Computed values

PBEsol+D3(BJ) predicts that In2OS5Si2 (Cm) (same cell size and shape as Al2Si2S5O) has a calculated smallest valence-to-conduction band gap at the same k-point of 1.344 eV.
mBEEF gives KO4Se (P-1) a calculated smallest valence-to-conduction band gap at the same k-point of 3.983 eV.
evGW0@r2SCAN gives SO2 (Aea2) (at 0.5 GPa) a calculated smallest valence-to-conduction band gap at the same k-point of 7.921 eV.
DFT-HSE06 gives HfMgO5Ti (Cmc21) a calculated smallest valence-to-conduction band gap at the same k-point of 5.031 eV.
DFT-HSE06 predicts that As2Mg2PSbSn2 (P1) has a calculated smallest valence-to-conduction band gap at the same k-point of 1.156 eV.
rVV10 gives C5H5Cl3Zr (P21/m) (at 1.5 GPa) a calculated smallest valence-to-conduction band gap at the same k-point of 3.212 eV.
DFT (LDA) gives Al2LaLuO6 (P-3m1) a calculated smallest valence-to-conduction band gap at the same k-point of 3.641 eV.
GW (G0W0 from HSE06) predicts that C16H4Cl4N4 (P-1) (+1% (010) biaxial strain, out-of-plane dimension fixed) has a calculated smallest valence-to-conduction band gap at the same k-point of 3.405 eV.
CAM-B3LYP predicts that Br5ClCs2Ge (I4mm) has a calculated smallest valence-to-conduction band gap at the same k-point of 5.002 eV.
DFT-HSE06 gives barium metasilicate (P212121) (+2.4% equibiaxial strain in (001)) a calculated smallest valence-to-conduction band gap at the same k-point of 6.334 eV and a median photon energy hν for optical transitions of 13.02 eV.
GW (G0W0 from r2SCAN) gives Cs2InBiI6 (Fm-3m) a calculated smallest valence-to-conduction band gap at the same k-point of 1.153 eV.
DFT-HSE06 gives Zn2TiO4 (P4322) (+1.5% biaxial strain in the (001) plane) a calculated smallest valence-to-conduction band gap at the same k-point of 4.287 eV, an energy difference ΔE with respect to the unstrained lattice of 2.559 meV atom⁻¹ and an average in-plane stress (tensile positive) of 2.977 GPa. In the lab, unstrained Zn2TiO4 (cubic inverse spinel, Fd-3m) shows an optical gap of 3.44 eV (direct Tauc plot, phase assigned within multiphase powder, diffuse reflectance Tauc plot).
HSEsol predicts that C18H4F4N4S4 (P-1) (at 2 GPa) has a calculated smallest valence-to-conduction band gap at the same k-point of 1.724 eV and an orientationally averaged effective hole mass (harmonic average) of 0.665 m₀.
DFT (LDA) predicts that carbonyl sulfide (R3m) (at 6 GPa) has a calculated smallest valence-to-conduction band gap at the same k-point of 3.660 eV.
DFT-r2SCAN gives GeLa2O7Ti (Cmc21) a calculated smallest valence-to-conduction band gap at the same k-point of 3.110 eV.
DFT-HSE06 gives NaMgAsI6 (P312) a calculated smallest valence-to-conduction band gap at the same k-point of 3.034 eV.